First-principles data

monoclinic BeZnS$_2$ in Cm, monoclinic by DFT-HSE06 => calculated lowest direct bandgap 4.445 eV, harmonic mean of the directional hole effective masses 0.486 m_0